{"compound": "cesium oxide", "space_group": "R-3m, #166", "system": "(11-20)-oriented surface, film 8.5 angstroms in thickness", "method": "DFT-PBE", "average nearest-neighbor distance [Å]": 2.659, "film thickness t from the outermost nuclear positions [Å]": 6.867, "min. internuclear distance [Å]": 2.601}
{"compound": "Ta3Ga2", "space_group": "P4/mbm", "system": "(100) surface, 6.9 Å film", "method": "DFT-PBEsol", "average nearest-neighbor distance [Å]": 2.608, "film thickness t from the outermost nuclear positions [Å]": 5.659, "min. internuclear distance [Å]": 2.572}
{"compound": "Au1 Ga2", "system": "slab cut parallel to the (111) plane, approx. thickness 14 Å, In instead of the outermost Ga", "method": "DFT-PBEsol", "average nearest-neighbor distance [Å]": 2.649, "geometric thickness (center to center of the outermost atoms) [Å]": 13.02, "nearest-neighbor distance between a substituted site and the rest of the film [Å]": 2.764}
{"compound": "c-boron phosphide", "system": "(110)-oriented surface, film 11.3 angstroms in thickness", "method": "DFT-PBE", "average nearest-neighbor distance [Å]": 1.938, "film thickness t from the outermost nuclear positions [Å]": 9.918, "min. internuclear distance [Å]": 1.896}
{"compound": "ZrSn3Se8", "system": "sheet", "method": "DFT-PBE", "average nearest-neighbor distance [Å]": 2.728, "geometric thickness (center to center of the outermost atoms) [Å]": 3.211, "unit-cell parameter a [Å]": 7.706, "mean interatomic distance between tin and its 6 nearest neighbouring atoms [Å]": 2.745}
{"compound": "Pd1 S5 Se1 Ta2", "space_group": "Cm, #8", "system": "two-dimensional crystal, layer number N = 1", "method": "PBE+D3(BJ)", "average nearest-neighbor distance [Å]": 2.421, "geometric thickness (center to center of the outermost atoms) [Å]": 3.633, "unit-cell parameter a [Å]": 3.259, "b-axis lattice constant [Å]": 18.25}
{"compound": "Mg1 O2 Zn1", "space_group": "Cm, #8", "system": "(010)-oriented surface, film 4.9 angstroms in thickness", "method": "DFT (LDA)", "average nearest-neighbor distance [Å]": 1.883, "film thickness t from the outermost nuclear positions [Å]": 3.228, "min. internuclear distance [Å]": 1.835}
{"compound": "alpha-NaHg", "system": "(001)-oriented surface, film 8.0 angstroms in thickness", "method": "DFT-PBE", "average nearest-neighbor distance [Å]": 3.140, "film thickness t from the outermost nuclear positions [Å]": 5.596, "min. internuclear distance [Å]": 3.051}
{"compound": "As1 Mn1 Sb1 Ti1", "space_group": "P3m1, #156", "system": "(11-20)-oriented surface, film 3.7 angstroms in thickness", "method": "DFT-PBE", "average nearest-neighbor distance [Å]": 2.541, "film thickness t from the outermost nuclear positions [Å]": 3.051, "min. internuclear distance [Å]": 2.485}
{"compound": "Cl2 K1 Na1", "space_group": "R-3m, #166", "system": "(11-20)-oriented surface, film 6.4 angstroms in thickness", "method": "DFT-PBE", "average nearest-neighbor distance [Å]": 2.863, "film thickness t from the outermost nuclear positions [Å]": 4.507, "min. internuclear distance [Å]": 2.766}
{"compound": "Si2 Ti1 V1", "space_group": "Immm, #71", "system": "(100)-oriented surface, film 6.8 angstroms in thickness", "method": "DFT-PBEsol", "average nearest-neighbor distance [Å]": 2.504, "film thickness t from the outermost nuclear positions [Å]": 5.230, "min. internuclear distance [Å]": 2.423}
{"compound": "Al1 Ge1 Na3 Se1", "space_group": "Ima2, #46", "system": "(010)-oriented surface, film 6.9 angstroms in thickness", "method": "DFT-PBEsol", "average nearest-neighbor distance [Å]": 2.775, "film thickness t from the outermost nuclear positions [Å]": 5.201, "min. internuclear distance [Å]": 2.550}
{"compound": "Al1 Th2", "system": "slab cut parallel to the (101) plane, approx. thickness 9 Å, Au instead of the outermost Al", "method": "DFT-PBEsol", "average nearest-neighbor distance [Å]": 2.988, "geometric thickness (center to center of the outermost atoms) [Å]": 7.212, "nearest-neighbor distance between a substituted site and the rest of the film [Å]": 2.833}
{"compound": "Ga2Al3P2As3", "space_group": "Imm2", "system": "(100) surface, 4.0 Å film", "method": "DFT-PBE", "average nearest-neighbor distance [Å]": 2.352, "film thickness t from the outermost nuclear positions [Å]": 2.748, "min. internuclear distance [Å]": 2.303}
{"compound": "K2GeF6", "space_group": "P-3m1", "system": "(10-10) surface, 9.7 Å film", "method": "DFT-PBEsol", "average nearest-neighbor distance [Å]": 2.017, "film thickness t from the outermost nuclear positions [Å]": 7.902, "min. internuclear distance [Å]": 1.799}
{"compound": "WC-type niobium nitride", "system": "(11-20)-oriented surface, film 4.4 angstroms in thickness", "method": "DFT-PBE", "average nearest-neighbor distance [Å]": 2.118, "film thickness t from the outermost nuclear positions [Å]": 2.778, "min. internuclear distance [Å]": 2.072}
{"compound": "B2 TaMo", "system": "(110)-oriented surface, film 18.1 angstroms in thickness", "method": "DFT-PBEsol", "average nearest-neighbor distance [Å]": 2.738, "film thickness t from the outermost nuclear positions [Å]": 15.76, "min. internuclear distance [Å]": 2.692}
{"compound": "KCuS2", "space_group": "Cmcm", "system": "(100) surface, 13.5 Å film", "method": "DFT-PBEsol", "average nearest-neighbor distance [Å]": 2.414, "film thickness t from the outermost nuclear positions [Å]": 10.86, "min. internuclear distance [Å]": 2.177}
{"compound": "Mo1 S4 W1", "system": "two-dimensional crystal", "method": "DFT-PBE", "average nearest-neighbor distance [Å]": 2.423, "geometric thickness (center to center of the outermost atoms) [Å]": 3.474, "unit-cell parameter a [Å]": 3.194, "b-axis lattice constant [Å]": 5.723, "mean interatomic distance between sulfur and its 3 nearest neighbouring atoms [Å]": 2.448}
{"compound": "Ir1 Pt1 Si2", "space_group": "Pmn21, #31", "system": "(100)-oriented surface, film 5.3 angstroms in thickness", "method": "DFT (LDA)", "average nearest-neighbor distance [Å]": 2.345, "film thickness t from the outermost nuclear positions [Å]": 3.408, "min. internuclear distance [Å]": 2.317}
{"compound": "Al2 As3 Ga1", "space_group": "I-4m2, #119", "system": "(100)-oriented surface, film 6.0 angstroms in thickness", "method": "DFT-PBEsol", "average nearest-neighbor distance [Å]": 2.452, "film thickness t from the outermost nuclear positions [Å]": 4.518, "min. internuclear distance [Å]": 2.434}
{"compound": "C1 Hf4 N2", "space_group": "I-4m2, #119", "system": "(100)-oriented surface, film 11.3 angstroms in thickness", "method": "DFT-PBEsol", "average nearest-neighbor distance [Å]": 2.204, "film thickness t from the outermost nuclear positions [Å]": 9.317, "min. internuclear distance [Å]": 2.147}
{"compound": "ZrN", "system": "(10-10) film, about 8 Å thick, with V for the outermost Zr", "method": "DFT-PBE", "average nearest-neighbor distance [Å]": 2.184, "geometric thickness (center to center of the outermost atoms) [Å]": 6.340, "nearest-neighbor distance between a substituted site and the rest of the film [Å]": 2.098}
{"compound": "Co1 Ge2 Ir1 Mn2", "space_group": "P-6m2, #187", "system": "(11-20)-oriented surface, film 6.2 angstroms in thickness", "method": "DFT-PBEsol", "average nearest-neighbor distance [Å]": 2.462, "film thickness t from the outermost nuclear positions [Å]": 4.729, "min. internuclear distance [Å]": 2.339}
{"compound": "Hf2 S2 Se1 Te1", "space_group": "Pm, #6", "system": "two-dimensional crystal, 2-layer stack", "method": "r2SCAN+D3(BJ)", "average nearest-neighbor distance [Å]": 2.611, "geometric thickness (center to center of the outermost atoms) [Å]": 9.543, "avg. interlayer spacing [Å]": 6.306}
{"compound": "Mo1 Si6 W2", "space_group": "Immm, #71", "system": "(001)-oriented surface, film 9.7 angstroms in thickness", "method": "DFT-PBE", "average nearest-neighbor distance [Å]": 2.572, "film thickness t from the outermost nuclear positions [Å]": 7.976, "min. internuclear distance [Å]": 2.533}
{"compound": "Bi2 Mn1 Se2 Te2", "space_group": "R-3m, #166", "system": "two-dimensional crystal, layer number N = 1", "method": "PBE+D3(BJ)", "average nearest-neighbor distance [Å]": 2.895, "geometric thickness (center to center of the outermost atoms) [Å]": 10.33, "unit-cell parameter a [Å]": 4.135}
{"compound": "Au1 Ge2 Sb1 Te5", "space_group": "P3m1, #156", "system": "(11-20)-oriented surface, film 8.5 angstroms in thickness", "method": "DFT-PBEsol", "average nearest-neighbor distance [Å]": 2.746, "film thickness t from the outermost nuclear positions [Å]": 6.562, "min. internuclear distance [Å]": 2.592}
{"compound": "monoclinic arsenic telluride", "system": "two-dimensional crystal, layer number N = 1", "method": "r2SCAN+D3(BJ)", "average nearest-neighbor distance [Å]": 2.698, "geometric thickness (center to center of the outermost atoms) [Å]": 6.138, "unit-cell parameter a [Å]": 4.002, "b-axis lattice constant [Å]": 10.12}
{"compound": "Cl1 F3 Y4", "system": "two-dimensional crystal", "method": "DFT-PBE", "average nearest-neighbor distance [Å]": 2.370, "geometric thickness (center to center of the outermost atoms) [Å]": 6.471, "unit-cell parameter a [Å]": 7.240, "b-axis lattice constant [Å]": 12.61, "mean interatomic distance between chlorine and its 3 nearest neighbouring atoms [Å]": 2.850, "mean interatomic distance between fluorine and its 3 nearest neighbouring atoms [Å]": 2.358}
{"compound": "pyrite-type gold diantimonide", "system": "(001)-oriented surface, film 6.8 angstroms in thickness", "method": "DFT-PBE", "average nearest-neighbor distance [Å]": 2.752, "film thickness t from the outermost nuclear positions [Å]": 4.988, "min. internuclear distance [Å]": 2.749}
{"compound": "Nb1 O4 V1", "space_group": "I-4m2, #119", "system": "(100)-oriented surface, film 3.9 angstroms in thickness", "method": "DFT-PBE", "average nearest-neighbor distance [Å]": 1.896, "film thickness t from the outermost nuclear positions [Å]": 2.634, "min. internuclear distance [Å]": 1.808}